DFT results

## MnPdCo2 in P4mm, tetragonal
DFT-PBE results
average DOS within approximately ±0.2 eV of the Fermi level: 1.220 states/eV per atom
spin polarization ratio near the Fermi energy: -28.51 %
maximum spin magnetic moment on a single atom: 3.414 μ_B

## W4MoN5 in P-6m2, hexagonal
DFT-PBE results
average DOS within approximately ±0.2 eV of the Fermi level: 0.558 states/eV per atom

## 3R-NbS2 in R3m, rhombohedral
MS2 results
average DOS within approximately ±0.2 eV of the Fermi level: 0.851 states/eV per atom
⟨vF⟩: 2.435 10⁵ m/s

## GaAl in R-3m, rhombohedral, (0001) in-plane biaxial strain of -2%
DFT-PBEsol results
average DOS within approximately ±0.2 eV of the Fermi level: 0.396 states/eV per atom

## Ni6SbTe2 in I4mm, tetragonal, (110) in-plane biaxial strain of +1%
DFT-PBEsol results
average DOS within approximately ±0.2 eV of the Fermi level: 0.715 states/eV per atom

## ZrTi2Si2Ge in Cmmm, +1.5% uniaxial strain along [100]
DFT (LDA) results
average DOS within approximately ±0.2 eV of the Fermi level: 0.574 states/eV per atom

## Pt2Pd3RuSi3 in Pm, monoclinic
DFT-PBE results
average DOS within approximately ±0.2 eV of the Fermi level: 0.410 states/eV per atom

## ZrTe2 in P-3m1, trigonal
DFT (LDA) results
average DOS within approximately ±0.2 eV of the Fermi level: 0.336 states/eV per atom
⟨vF⟩: 5.544 10⁵ m/s

## Fe2PtPd in Cmmm, orthorhombic
DFT-r2SCAN results
average DOS within approximately ±0.2 eV of the Fermi level: 0.578 states/eV per atom
⟨vF⟩: 4.802 10⁵ m/s
spin polarization ratio near the Fermi energy: -52.97 %
maximum spin magnetic moment on a single atom: 3.172 μ_B

## hexagonal close-packed Ag, under biaxial strain of +2.4% in the (10-10) plane, other dimensions fixed
WC results
average DOS within approximately ±0.2 eV of the Fermi level: 0.292 states/eV per atom
⟨vF⟩: 13.08 10⁵ m/s

## Pt5HgP in P4/mmm, tetragonal, (001) in-plane biaxial strain of +3.6%
revTPSS results
average DOS within approximately ±0.2 eV of the Fermi level: 0.647 states/eV per atom

## Sn3C2Ge in I-4m2, tetragonal, uniaxial [110] strain of +1.5%
RPBE results
remark: doubtful
average DOS within approximately ±0.2 eV of the Fermi level: 0.113 states/eV per atom

## TiNbCoAl3 in Amm2, orthorhombic
DFT-PBE results
average DOS within approximately ±0.2 eV of the Fermi level: 0.734 states/eV per atom
spin polarization ratio near the Fermi energy: -12.54 %
maximum spin magnetic moment on a single atom: 0.736 μ_B

## LiAg2 in Fd-3m, cubic, (001) in-plane biaxial strain of +1%
AM05 results
average DOS within approximately ±0.2 eV of the Fermi level: 0.316 states/eV per atom

## Pt4GeSi in P-6m2, hexagonal, P = 6 GPa
DFT-PBEsol results
average DOS within approximately ±0.2 eV of the Fermi level: 0.482 states/eV per atom

## Fe3Al in Fm-3m
DFT-r2SCAN results
average DOS within approximately ±0.2 eV of the Fermi level: 0.953 states/eV per atom
⟨vF⟩: 3.033 10⁵ m/s
spin polarization ratio near the Fermi energy: -64.81 %
maximum spin magnetic moment on a single atom: 2.606 μ_B
measured: ordered moment = 2.14 μB (D03, for Fe, the other Fe site, not Fe1)

## PtPdTi2Ge4 in Pm, monoclinic, constrained to the PtPdNi2Ge4 lattice
DFT-PBE results
average DOS within approximately ±0.2 eV of the Fermi level: 0.435 states/eV per atom

## CoNiB in Ima2, orthorhombic, (001) in-plane biaxial strain of -1.5%
DFT-PBE results
average DOS within approximately ±0.2 eV of the Fermi level: 1.040 states/eV per atom
spin polarization ratio near the Fermi energy: -37.91 %
maximum spin magnetic moment on a single atom: 0.491 μ_B
strain energy Es: 4.897 meV/atom
avg. in-plane stress (+ = tension): -6.054 GPa

## ZrVMn in Imma, orthorhombic
WC results
average DOS within approximately ±0.2 eV of the Fermi level: 0.839 states/eV per atom

## delafossite PtCoO2, uniaxial [11-20] strain of -1.5%
DFT-r2SCAN results
average DOS within approximately ±0.2 eV of the Fermi level: 0.133 states/eV per atom
uniaxial stress σ (positive in tension): -4.661 GPa

## RhCo in R-3m, rhombohedral, uniaxial [0001] strain of -0.8%
DFT-PBEsol results
average DOS within approximately ±0.2 eV of the Fermi level: 1.534 states/eV per atom
⟨vF⟩: 3.612 10⁵ m/s
spin polarization ratio near the Fermi energy: -14.25 %
maximum spin magnetic moment on a single atom: 1.689 μ_B
strain energy Es: 1.106 meV/atom
uniaxial stress σ (positive in tension): -3.166 GPa

## PdAuSn8 in C222, orthorhombic
WC results
remark: doubtful
average DOS within approximately ±0.2 eV of the Fermi level: 0.414 states/eV per atom

## CoNi3GeSi3 in Pm, monoclinic
DFT-PBEsol results
remark: doubtful: the average over energy may be far from the value at the Fermi level itself, and can even change the other way
average DOS within approximately ±0.2 eV of the Fermi level: 0.280 states/eV per atom

## RuMnO4 in Cmmm
DFT-PBE results
remark: doubtful
average DOS within approximately ±0.2 eV of the Fermi level: 0.430 states/eV per atom
spin polarization ratio near the Fermi energy: 38.99 %
maximum spin magnetic moment on a single atom: 2.380 μ_B